Simulation summary

r²SCAN run on Ti3V13 in Amm2 finished: shortest V–V bond length = 2.57 Å, minimum Ti–V interatomic distance = 2.66 Å
r²SCAN run on Y7Pd2Te2 in Imm2 finished: Pd-site Vzz = 11.5 ×10²¹ V/m², η of the EFG at Pd = 0.29, magnitude of the Pd quadrupole coupling constant = 184 MHz, highest NQR transition frequency for Pd = 54.3 MHz
r²SCAN+rVV10 run on C2H8N4O4Se in P-1 finished: energy above the hull (EAH) = 121 meV atom⁻¹, atomization energy per atom = 4.15 eV per atom, calculated density = 2.18 g cm⁻³
r²SCAN with spin–orbit coupling run on BaLaAsO in Pmc21 finished: energy separation of the spin-split valence bands = 0.00 meV, valence-band spin-splitting strength αv = 0.28 eV Å, conduction-band spin splitting = 0.00 meV, conduction-band spin-splitting coefficient α = 0.21 eV Å
r²SCAN run on La3FeAg in C2/m finished: shortest Fe–Fe bond length = 2.40 Å, minimum La–Fe interatomic distance = 2.93 Å, shortest Ag–Ag bond length = 3.06 Å, minimum La–Ag interatomic distance = 3.10 Å
r²SCAN run on RhPt2Zn6 in C2/m finished: plasma frequency = 6.11 eV, root-mean-square Fermi velocity = 9.38 ×10⁵ m/s, figure of merit ρ0λ = 12.6 ×10⁻¹⁶ Ω m², smallest principal plasma frequency = 4.88 eV, highest plasma frequency ωp in any direction = 7.38 eV, figure of merit ρλ along the optimal transport axis = 8.80 ×10⁻¹⁶ Ω m²
r²SCAN run on V2MoZn in P4/mmm finished: magnitude of the Mo quadrupole coupling constant = 2.34 MHz, highest NQR transition frequency for Mo = 0.703 MHz, Zn-site Vzz = -3.29 ×10²¹ V/m², η of the EFG at Zn = 0.00, magnitude of the Zn quadrupole coupling constant = 9.71 MHz, highest NQR transition frequency for Zn = 2.91 MHz
r²SCAN+rVV10 shifted to the HSE06 gap run on C15H18O5S2 in Cc finished: lowest photon energy with direct absorption coefficient α_dir ≥ 1 μm⁻¹ = 4.91 eV, calculated onset–gap separation (E_onset − E_gap) = 0.03 eV, lowest photon energy with direct absorption coefficient α_dir ≥ 10 μm⁻¹ = 5.26 eV, 589 nm absorption coefficient due to k-conserving transitions = 0.00 per μm, η_max of an ideal 0.5 μm thick solar cell (direct transitions only) = 0.0 %
r²SCAN+rVV10 run on Cr2PaSe6 in C2/m finished: on-site magnetic moment m_Cr = 2.83 Bohr magnetons, on-site magnetic moment m_Pa = 0.11 Bohr magnetons
r²SCAN run on ZrTa4Ru5 in P4/mmm finished: magnetic moment = 0.0 Bohr magnetons per atom
r²SCAN run on NiGeSe in Pca21 finished: calculated band gap Eg = 0.0 eV
r²SCAN run on Mg2CuZn2 in Cmc21 finished: bare Drude plasma energy = 5.82 eV, smallest principal value of unscreened ħω_p = 3.90 eV, lowest-energy plasmon = 12.14 eV, −ε′/ε″ (633 nm) = 1.2, opaque-surface solar absorptance α_sol = 22 %, light transmittance τv of a 10 nm layer = 17 %